First-principles data

When Tc on Si's site in beta-Si3N4 [P63/m] (charge +2, spin 1/2, about Cs symmetry, nucleus: Tc with 4 N at 1.82 to 1.85 Å, part of the defect and with the most spin) is calculated with DD-PBE0 on HSE06 geometries (remark: transition-metal guests' couplings missed their lab check; the orbital term is left out, and may be large), the A_iso(⁹⁹Tc) is -268 MHz and the technetium-99 anisotropic hyperfine coupling b (A∥ = a + 2b) is 107 MHz.
When a Tc-for-Ti substitution (Tc_Ti) in rutile titanium(IV) oxide [P4_2/mnm] (charge -2, spin 3/2, about Cs symmetry, nucleus: Tc with 6 O at 1.97 to 2.06 Å, part of the defect and with the most spin) is calculated with PBEsol on HSE06 geometries (remark: transition-metal guests' couplings missed their lab check; this charge is never the stable one; the orbital term is left out, and may be large), the A_iso(⁹⁹Tc) is -152 MHz and the technetium-99 anisotropic hyperfine coupling b (A∥ = a + 2b) is 35.8 MHz.